Formula, Space group, System, Method, Remark, Result
K2AlF6, -, "(10-10) film, about 10 Å thick (on the ordered crystal's own axes)", DFT-PBEsol, -, work function φ 7.4 eV
CaCr2HfO6, R3, "neutral Cr vacancy (site 2 of 2), 40-atom cell, from the pure elements", DFT-r2SCAN, doubtful, ΔEf 5.8 eV
In2SeS, "Pmn2_1, orthorhombic", "sheet, number of layers: 2", rVV10, -, ionization energy 5.9 eV
LaSnSbO6 (11-20) surface, "P312, trigonal", film 8.0 angstroms in thickness, DFT-r2SCAN, -, calculated band gap Eg 2.8 eV
HgZn4SeTe4, R3m, "(11-20) surface, 6.4 Å film", DFT-PBEsol, -, ionization energy 5.2 eV
FeTeO3F, P21/c, -, PBEsol+DMFT, not the ground state, maximum long-time d-shell magnetic moment in the paramagnetic phase 4.743 Bohr magnetons; instantaneous d-shell moment (maximum over sites) 4.767 Bohr magnetons
Y6GeP2Se3, "P-1, triclinic", "neutral V_{P}, 36 atoms/cell", BEEF-vdW, -, density of states N(E) averaged over approximately EF ± 0.4 eV 0.334 states/eV per atom
AuAl8 (001) surface, "I4/mmm, tetragonal", film 4.0 angstroms in thickness, HSE03, doubtful: it includes the strain energy of another functional's geometry, surface energy σ 0.9 J/m^2
SrGeOSe2, "P2_12_12_1, orthorhombic", -, DFT-PBEsol, -, lowest optical phonon frequency at Γ (imaginary shown as negative) 25.11 1/cm
Mg5CdSe6, "C2/m, monoclinic", -, DFT-PBEsol, doubtful: a label or description may not fit the structure that was computed, mixing energy relative to CdSe and MgSe in the P3121 structure 10.93 meV atom⁻¹
Sn2S2SeTe, "Pm, monoclinic", -, rev-vdW-DF2, -, density of states N(E) averaged over approximately EF ± 0.4 eV 0.236 states/eV per atom
η-AuSn4 (001) surface, "Ccce, orthorhombic", film 9.8 angstroms in thickness, DFT-PBEsol, -, work function φ 4.4 eV